| formula | case | method | remark | result |
|---|---|---|---|---|
| InGaZnO4 (amorphous) | O atom (neighbours Ga at 1.86 Å (which has 4 O), Zn at 1.97 Å (3 O), In at 2.06 Å (5 O); 2.23 Å from the defect) at an O vacancy (charge 0; the missing O was bonded to 2 Ga and 1 Zn; nearest metals In at 2.1 Å, Zn at 2.1 Å, Ga at 2.2 Å, Ga at 2.9 Å and In at 3.2 Å) | HSE06 on r²SCAN geometries | such values missed their lab check; a learned potential made the glass | C_Q (e²qQ/h) of ¹⁷O 5.96 MHz; EFG asymmetry parameter η 0.35 |
| amorphous In-Ga-Zn oxide (In:Ga:Zn = 3:1:2) | O atom (bonded to 3 In and 1 Zn; 2.97 Å from the defect) at an O vacancy (charge +2; the missing O was bonded to 2 In and 1 Ga; nearest metals Ga at 2.4 Å, In at 2.6 Å, Ga at 3.2 Å, In at 3.3 Å and Zn at 3.4 Å) | HSE06 on r²SCAN geometries | such values missed their lab check; a learned potential made the glass | C_Q (e²qQ/h) of ¹⁷O -3.06 MHz |
| a-InGaZnO (In:Ga:Zn = 2:1:1) | O atom (bonded to 2 In, 1 Ga and 1 Zn; to 1 In, 1 Ga and 1 Zn without the defect; 2.54 Å from the defect) at an O vacancy holding one H (charge -1; as H on metal; the missing O was bonded to 1 In, 1 Ga and 1 Zn; nearest metals In at 2.2 Å, In at 2.6 Å, Ga at 3.3 Å, Zn at 3.6 Å and Ga at 3.8 Å) | r²SCAN | such values missed their lab check; a learned potential made the glass; it may ionize in a larger cell; metals trap two of the electrons, and in HSE06 such forms are almost never as stable as charge +1; includes a lasting rearrangement of the glass | C_Q (e²qQ/h) of ¹⁷O -3.40 MHz; EFG asymmetry parameter η 0.73 |
| amorphous In-Ga oxide (In:Ga = 3:1) | O atom (neighbours Ga at 2.01 Å (which has 5 O), In at 2.18 Å (6 O), In at 2.18 Å (5 O), In at 2.19 Å (6 O); 3.07 Å from the defect) at an O vacancy (charge +2; the missing O was bonded to 3 In and 1 Ga; nearest metals Ga at 1.9 Å, In at 2.3 Å, In at 2.5 Å, In at 2.5 Å and In at 3.4 Å) | LAK on r²SCAN geometries | such values missed their lab check; a learned potential made the glass; includes a lasting rearrangement of the glass; the sign means little, as η is near 1 | C_Q (e²qQ/h) of ¹⁷O 1.68 MHz; EFG asymmetry parameter η 0.95 |
| In-Ga-O in the amorphous phase (In:Ga at. ratio 1:1) | O atom (bonded to 2 In and 1 Ga at 1.85 to 2.15 Å) (the lower in coupling of 2 such), defect-free, quenched sample 4 | HSE06 on r²SCAN geometries | such values missed their lab check; a learned potential made the glass | C_Q (e²qQ/h) of ¹⁷O 4.02 MHz |
| Ga2O3 (amorphous) | O atom (bonded to 3 Ga; 3.63 Å from the defect) at interstitial H (charge +1; as a hydroxyl; nearest metals Ga at 2.3 Å, Ga at 2.4 Å, Ga at 2.4 Å, Ga at 2.8 Å and Ga at 3.0 Å) | r²SCAN | such values missed their lab check; a learned potential made the glass | C_Q (e²qQ/h) of ¹⁷O -5.74 MHz; EFG asymmetry parameter η 0.58 |
| a-InGaZnO (In:Ga:Zn = 4:2:3) | O atom (bonded to 3 In and 1 Zn at 2.02 to 2.25 Å), defect-free, quenched sample 4 | r²SCAN with semicore states | such values missed their lab check; a learned potential made the glass | C_Q (e²qQ/h) of ¹⁷O 1.64 MHz |
| amorphous Ga-Zn oxide (Ga:Zn = 5:1) | O atom (bonded to 4 Ga; 3.31 Å from the defect) at interstitial H (charge -1; as a hydroxyl; nearest metals Ga at 2.3 Å, Ga at 2.4 Å, Ga at 2.4 Å, Ga at 2.9 Å and Ga at 3.0 Å) | HSE06 on r²SCAN geometries | such values missed their lab check; a learned potential made the glass; metals trap two of the electrons, and in HSE06 such forms are almost never as stable as charge +1; the sign means little, as η is near 1 | C_Q (e²qQ/h) of ¹⁷O 2.98 MHz |
| a-InGaZnO (In:Ga:Zn = 2:2:1) | O atom (bonded to 2 In, 1 Ga and 1 Zn at 1.94 to 2.22 Å), defect-free, quenched sample 8 | LAK on r²SCAN geometries | such values missed their lab check; a learned potential made the glass | C_Q (e²qQ/h) of ¹⁷O 1.28 MHz |
| a-InGaZnO (In:Ga:Zn = 5:1:3) | O atom (bonded to 2 In and 2 Zn; 2.60 Å from the defect) at interstitial H (charge -1; as a hydroxyl; nearest metals Zn at 2.3 Å, Zn at 2.6 Å, Zn at 2.6 Å, In at 2.7 Å and Ga at 3.0 Å) | HSE06 on r²SCAN geometries | such values missed their lab check; a learned potential made the glass; it may ionize in a larger cell; metals trap two of the electrons, and in HSE06 such forms are almost never as stable as charge +1 | C_Q (e²qQ/h) of ¹⁷O 1.66 MHz |
| a-InGaZnO (In:Ga:Zn = 1:1:4) | O atom (bonded to 1 In and 3 Zn; 3.47 Å from the defect) at interstitial H (charge -1; as H on metal; nearest metals Zn at 1.6 Å, Zn at 1.8 Å, In at 2.9 Å, Zn at 3.0 Å and In at 3.3 Å) | r²SCAN | such values missed their lab check; a learned potential made the glass; usually not the lowest form at this charge | C_Q (e²qQ/h) of ¹⁷O -4.00 MHz; EFG asymmetry parameter η 0.74 |
| In2O3 (amorphous) | O atom (bonded to 4 In; 2.66 Å from the defect) at an O vacancy (charge +2; the missing O was bonded to 4 In; nearest metals In at 2.3 Å, In at 2.5 Å, In at 2.5 Å, In at 2.6 Å and In at 3.1 Å) | HSE06 on r²SCAN geometries | such values missed their lab check; a learned potential made the glass | C_Q (e²qQ/h) of ¹⁷O -3.26 MHz |
| amorphous In-Ga-Zn oxide (In:Ga:Zn = 5:1:6) | O atom (bonded to 1 In and 3 Zn; 3.43 Å from the defect) at an O vacancy (charge 0; the missing O was bonded to 1 In, 1 Ga and 2 Zn; nearest metals Ga at 1.7 Å, In at 1.8 Å, Zn at 1.9 Å, Zn at 2.8 Å and Zn at 2.9 Å) | LAK on r²SCAN geometries | such values missed their lab check; a learned potential made the glass; the sign means little, as η is near 1 | C_Q (e²qQ/h) of ¹⁷O -3.26 MHz |
| a-InGaZnO (In:Ga:Zn = 10:1:1) | O atom (bonded to 3 In and 1 Zn; 3.58 Å from the defect) at an O vacancy (charge 0; the missing O was bonded to 2 In and 1 Ga; nearest metals In at 1.7 Å, In at 1.8 Å, Ga at 2.2 Å, In at 3.6 Å and Zn at 3.8 Å) | LAK on r²SCAN geometries | such values missed their lab check; a learned potential made the glass; it may ionize in a larger cell | C_Q (e²qQ/h) of ¹⁷O 3.59 MHz |
| amorphous In-Ga oxide (In:Ga = 1:2) | O atom (bonded to 4 In; 3.63 Å from the defect) at interstitial H (charge -1; as H on metal; nearest metals Ga at 1.5 Å, Ga at 2.1 Å, In at 2.8 Å, Ga at 2.8 Å and In at 2.9 Å) | r²SCAN | such values missed their lab check; a learned potential made the glass; usually not the lowest form at this charge | C_Q (e²qQ/h) of ¹⁷O 2.62 MHz; EFG asymmetry parameter η 0.41 |
| amorphous Ga-Zn oxide (Ga:Zn = 1:1) | O atom (bonded to 3 Ga; to 3 Ga and 1 Zn without the defect; 3.89 Å from the defect) at an O vacancy (charge +2; the missing O was bonded to 1 Ga and 3 Zn; nearest metals Ga at 2.1 Å, Zn at 2.2 Å, Zn at 2.2 Å, Zn at 2.2 Å and Ga at 3.0 Å) | r²SCAN | such values missed their lab check; a learned potential made the glass; includes a lasting rearrangement of the glass | C_Q (e²qQ/h) of ¹⁷O 4.30 MHz; EFG asymmetry parameter η 0.23 |